Computed values

Q: What does r2SCAN molecular dynamics give for the recoil ejection of MoO from the surface of monolayer MoS2 with O substituting for S at 2.9 per nm² (19.29 eV recoil along the outward surface normal applied to MoO as a unit, bridging ligands included, 4 Mo-S, 1 Mo-O and 2 O-Mo surface bonds, Mo 1.66 Å beneath the topmost atom, 1.40 nm² supercell, T = 0 K, single MD trajectory, fragment taken as the kicked atoms with any ligands carried along, less any that detached)?
A: The magnetic moment within the departing fragment's atomic spheres (at 95.3 fs) is 1.63 μB, the magnetic moment within the departing fragment's atomic spheres (at 118.99 fs) is 1.28 μB, the magnetic moment within the departing fragment's atomic spheres (at 144.76 fs) is 1.36 μB, the magnetic moment within the departing fragment's atomic spheres (at 183.36 fs) is 1.20 μB and the magnetic moment within the departing fragment's atomic spheres (at 220.67 fs) is 1.35 μB.